DFT results

ωB97X-D3(BJ) gives the product complex formed when ZrCl4 exchanges ligands with Al(N(CH3)2)3 in the gas phase, giving Zr(N(CH3)2)Cl3 and Al(N(CH3)2)2Cl (spin multiplicity 1) a ΔS(298 K, 1 bar) relative to separated reactants of -197.1 J/(mol K), an additional inter-reactant Zr–N bond distance of 2.25 Å, a Mayer bond order of the additional Zr–N bond between the two reactants of 0.60 and a sum of Hirshfeld charges on the atoms of the first reactant of -0.20 e. ωB97X-D3(BJ) gives the reactant complex of the gas-phase ligand exchange Rh(Me-amd)(CO)2 + Zn(C2H5)2 → Rh(C2H5)(CO)2 + Zn(Me-amd)(C2H5) (singlet; Me-amd: N,N'-dimethylacetamidinate) a ΔS(298 K, 1 bar) relative to separated reactants of -188.0 J/(mol K) and a sum of Hirshfeld charges on the atoms of the first reactant of 0.21 e. ωB97X-D3(BJ) gives the reactant-side complex (gas-phase protolysis, Ga(CH3)F2 + HF → GaF3 + CH4) (spin multiplicity 1) a ΔS(298 K, 1 bar) relative to separated reactants of -122.7 J/(mol K) and a sum of Hirshfeld charges on the atoms of the first reactant of -0.07 e. ωB97X-D3(BJ) gives the pre-reactive complex for gas-phase ligand exchange between IrCl(CO)3 and Al(C2H5)3 to form Ir(C2H5)(CO)3 and Al(C2H5)2Cl (spin multiplicity 1) a ΔS(298 K, 1 bar) relative to separated reactants of -185.6 J/(mol K) and a sum of Hirshfeld charges on the atoms of the first reactant of 0.34 e. ωB97X-D3(BJ) predicts that the product complex of the gas-phase ligand exchange Ru(acac)2(CO)2 + SiH2I2 → Ru(acac)I(CO)2 + SiH2IOC(CH3)(CHC(CH3)(O)) (singlet; acac: acetylacetonate) has a ΔS(298 K, 1 bar) relative to separated reactants of -190.0 J/(mol K), an additional inter-reactant Ru–I bond distance of 2.75 Å, a Mayer bond order of the additional Ru–I bond between the two reactants of 0.56 and a sum of Hirshfeld charges on the atoms of the first reactant of 0.19 e. ωB97X-D3(BJ) gives the pre-reaction complex of the gas-phase oxygen-atom transfer Ru(CH2CHCHCH2)(CO)2 + N2O → RuO(CH2CHCHCH2)(CO)2 + N2 (spin multiplicity 1) a ΔS(298 K, 1 bar) relative to separated reactants of -141.8 J/(mol K) and a sum of Hirshfeld charges on the atoms of the first reactant of -0.10 e. ωB97X-D3(BJ) predicts that the reactant-side complex (gas-phase protolysis, RuF5 + CH3OH → Ru(CH3O)F4 + HF) (spin quartet) has a ΔS(298 K, 1 bar) relative to separated reactants of -159.4 J/(mol K), a sum of Hirshfeld charges on the atoms of the first reactant of -0.28 e and an integrated spin density on the atoms of reactant 1 of 2.98. ωB97X-D3(BJ) gives the product-side complex on the gas-phase abstraction pathway from Hf(CH3O)4 + O to Hf(CH3O)3(HCHO) + OH (in the S = 1 spin state) a ΔS(298 K, 1 bar) relative to separated reactants of -94.2 J/(mol K), an additional inter-reactant Hf–O bond distance of 1.96 Å, a Mayer bond order of the additional Hf–O bond between the two reactants of 1.01, a sum of Hirshfeld charges on the atoms of the first reactant of 0.41 e and an integrated spin density on the atoms of reactant 1 of 2.00.